- CoNbSi (F-43m, cubic), in the MoCoSi lattice: r2SCAN largest local magnetic moment (spin contribution) 0.000 μB
- AsCuNpO (P4/nmm, tetragonal): PBEsol E_f -1.4 eV atom⁻¹
- NaTbO2 (R-3m): TASK largest local magnetic moment (spin contribution) 5.841 μB
- FeMnNi9Pt (P4mm, tetragonal): LDA D(E) averaged from about 0.4 eV below to about 0.4 eV above E_F 1.242 states/eV per atom, degree of spin polarisation around E_F -25.76 %, largest local magnetic moment (spin contribution) 2.952 μB